{"compound": "YLu2Sc3Pd6", "space_group": "No. 71", "method": "BEEF-vdW", "density of states within about 0.4 eV of the Fermi level [states/eV per atom]": 0.698}
{"compound": "TaV5O12", "space_group": "No. 12", "method": "DFT (r2SCAN)", "density of states within about 0.4 eV of the Fermi level [states/eV per atom]": 0.355, "spin polarisation near the Fermi level [%]": 99.94, "largest spin moment on one atom [μB]": 1.331}
{"compound": "LaZnSb", "space_group": "No. 194", "method": "DFT (r2SCAN)", "density of states within about 0.4 eV of the Fermi level [states/eV per atom]": 0.468}
{"compound": "Pd12AuSn3", "space_group": "No. 123", "system": "+2% uniaxial strain along [001], other dimensions held", "method": "DFT (r2SCAN)", "density of states within about 0.4 eV of the Fermi level [states/eV per atom]": 0.711, "energy relative to the unstrained cell [meV/atom]": 3.937, "uniaxial stress, positive in tension [GPa]": 3.882}
{"compound": "PtPdNi2", "space_group": "No. 166", "system": "no spin", "method": "N12", "density of states within about 0.4 eV of the Fermi level [states/eV per atom]": 2.034}
{"compound": "TaW3SSe7", "space_group": "No. 156", "system": "-1.5% uniaxial strain along [11-20], other dimensions held", "method": "r2SCAN+rVV10", "density of states within about 0.4 eV of the Fermi level [states/eV per atom]": 0.201}
{"compound": "Mo2CrRuN4", "space_group": "P-3m1", "system": "P-3m1 order with 18% unlike pairs", "method": "DFT (r2SCAN)", "density of states within about 0.4 eV of the Fermi level [states/eV per atom]": 0.676}
{"compound": "HfMn3Zn8", "space_group": "P3m1", "method": "DFT (r2SCAN)", "density of states within about 0.4 eV of the Fermi level [states/eV per atom]": 0.448, "spin polarisation near the Fermi level [%]": -49.93, "largest spin moment on one atom [μB]": 3.873}
{"compound": "Pd3In7", "space_group": "No. 229", "method": "MS2", "remark": "doubtful", "density of states within about 0.4 eV of the Fermi level [states/eV per atom]": 0.286}
{"compound": "C8H6N2O2Te4", "space_group": "No. 2", "system": "+1.5% biaxial strain in the (010) plane", "method": "DFT (LDA)", "density of states within about 0.4 eV of the Fermi level [states/eV per atom]": 0.102}
{"compound": "Sc9Al3N2", "space_group": "No. 164", "method": "revTPSS", "remark": "doubtful: the average over energy may be far from the value at the Fermi level itself, and can even change the other way", "density of states within about 0.4 eV of the Fermi level [states/eV per atom]": 0.777}
{"compound": "MnFe2PtNi2", "space_group": "No. 99", "system": "+2% biaxial strain in the (001) plane, other dimensions held", "method": "DFT-PBEsol", "remark": "doubtful", "density of states within about 0.4 eV of the Fermi level [states/eV per atom]": 0.931, "largest spin moment on one atom [μB]": 3.389, "energy relative to the unstrained cell [meV/atom]": 11.22, "mean in-plane stress, positive in tension [GPa]": 7.437}
{"compound": "FeNi4PdSb", "space_group": "No. 123", "system": "on the lattice of FePt4PdSb", "method": "DFT-PBEsol", "density of states within about 0.4 eV of the Fermi level [states/eV per atom]": 0.869, "largest spin moment on one atom [μB]": 3.176}
{"compound": "Ba2MnZn2As2O2", "space_group": "No. 139", "system": "spins alternating (001) planes", "method": "DFT-PBEsol", "density of states within about 0.4 eV of the Fermi level [states/eV per atom]": 0.293, "largest spin moment on one atom [μB]": 4.102, "energy relative to the ferromagnetic start [meV per Mn atom]": -6.61}
{"compound": "Sn4Si7C", "space_group": "Pm", "system": "+2% biaxial strain in the (010) plane", "method": "DFT-PBEsol", "density of states within about 0.4 eV of the Fermi level [states/eV per atom]": 0.172, "energy relative to the unstrained cell [meV/atom]": 7.613, "mean in-plane stress, positive in tension [GPa]": 2.756}
{"compound": "BaVO3", "space_group": "No. 65", "method": "DFT-PBEsol", "density of states within about 0.4 eV of the Fermi level [states/eV per atom]": 0.371, "shear modulus (Hill average) [GPa]": 121.1, "Young's modulus (Hill average) [GPa]": 300.4, "Poisson's ratio (Hill average)": 0.240, "longitudinal speed of sound in a polycrystal [km/s]": 7.304, "transverse speed of sound in a polycrystal [km/s]": 4.272}
{"compound": "MnRh2SeO8", "space_group": "No. 10", "system": "on the lattice of MnRh2TeO8", "method": "OFR2", "density of states within about 0.4 eV of the Fermi level [states/eV per atom]": 0.442, "spin polarisation near the Fermi level [%]": 24.90, "largest spin moment on one atom [μB]": 2.517}
{"compound": "CaLaPt2Ni6B2", "space_group": "No. 191", "method": "TPSS", "density of states within about 0.4 eV of the Fermi level [states/eV per atom]": 0.458}
{"compound": "Mn4Rh4Ir3RuSi4", "space_group": "No. 215", "method": "HISS", "density of states within about 0.4 eV of the Fermi level [states/eV per atom]": 0.107, "spin polarisation near the Fermi level [%]": 66.38, "largest spin moment on one atom [μB]": 4.144}
{"compound": "Mn2AlSi", "space_group": "No. 139", "system": "spins alternating (001) planes", "method": "DFT-PBEsol", "density of states within about 0.4 eV of the Fermi level [states/eV per atom]": 0.719, "spin polarisation near the Fermi level [%]": 6.75, "largest spin moment on one atom [μB]": 2.003, "energy relative to the ferromagnetic start [meV per Mn atom]": 14.48}
{"compound": "Ti3NbC3", "space_group": "No. 63", "method": "HISS", "density of states within about 0.4 eV of the Fermi level [states/eV per atom]": 0.274}
{"compound": "HfV3SiC2", "space_group": "No. 63", "method": "DFT (r2SCAN)", "density of states within about 0.4 eV of the Fermi level [states/eV per atom]": 0.570}
{"compound": "Sc2Ni2Ge3", "space_group": "Cmcm", "method": "HSEsol", "density of states within about 0.4 eV of the Fermi level [states/eV per atom]": 0.333}
{"compound": "Mn3Co2Pt3Ni4", "space_group": "No. 10", "system": "+1.12% shear strain between [100] and [010]", "method": "DFT-PBEsol", "density of states within about 0.4 eV of the Fermi level [states/eV per atom]": 1.263, "spin polarisation near the Fermi level [%]": 7.52, "largest spin moment on one atom [μB]": 3.227, "energy relative to the unstrained cell [meV/atom]": 0.525, "shear stress [GPa]": 1.252}